First-principles data

rhombohedral LiMg$_2$NpO$_6$ (#146); r2SCAN; calculated smallest direct gap including spin–orbit coupling (SOC) 1.07 eV
ScRh2Zn (P4/mmm); r2SCAN; ω$_p$ 5.04 eV; Fermi-surface rms average of v$_F$ 6.34 ×10⁵ m/s; product of electrical resistivity ρ and carrier mean free path λ 12.8 ×10⁻¹⁶ Ω m²; minimum plasma frequency 4.45 eV; max. plasma freq. 5.30 eV; ρλ along the most favorable axis 12.1 ×10⁻¹⁶ Ω m²
monoclinic Bi$_3$MnO$_7$ (#6); r2SCAN+U; pressure coefficient of the band gap dE_g/dP 0.3 meV/GPa; calculated bandgap volume deformation potential α$_V$ -0.03 eV; calculated slope of the minimum direct gap vs. ln(V/V$_0$) 0.41 eV; d ln M/d ln V 0.34; bulk modulus 90.5 GPa
triclinic C$_{13}$H$_{16}$N$_2$O$_4$ (#2); r2SCAN+rVV10 shifted to the HSE06 gap; calculated energy difference ΔE (absorption onset minus band gap) 0.00 eV; energy at which direct absorption first reaches 10 per micrometre 2.69 eV; α$_{direct}$ at λ = 589 nm 0.00 per μm; η$_{max}$ of an ideal 0.5 μm thick solar cell (direct transitions only) 9.2 %
face-centered cubic Gd; r2SCAN; real part of the dielectric constant at a wavelength of 633 nm 1.2; dielectric loss factor ε″ at 633 nm wavelength 14
AgMnO3 (Im-3); r2SCAN+U; orbital-resolved DOS at E$_F$ for Ag 4d (eV⁻¹ per Ag atom) 0.089; orbital-resolved DOS at E$_F$ for Mn 3d (eV⁻¹ per Mn atom) 0.39; orbital-resolved DOS at E$_F$ for O 2p (eV⁻¹ per O atom) 0.13
monoclinic Ca$_2$Co$_2$Si$_2$C (#12); r2SCAN; elastic modulus c$_{46}$ 4.6 GPa
NiAu (P4/nmm); r2SCAN; V/N 14.1 A^3/atom